Simulation summary

[HISS] BiP3S2Te4 in R3m: theoretical energy band gap = 0.37 eV
[r2SCAN+D4] SrLa2AlC in #123: theoretical energy band gap = 0.00 eV